crystal & symmetry & system & functional & magnetic moment [Bohr magnetons per atom] \\
\hline
tetragonal Pt$_{5}$Co$_{4}$ & I4/mmm & - & DFT (r2SCAN) & 1.11 \\
TiFeN & P4/nmm & spins up-up-down-down & sX-LDA & 0.00 \\